Simulation summary

HSE06+D3 predicts that an isolated sheet of TiSn2S6 (P-31m) (2L) has an electron affinity χ of 5.97 eV.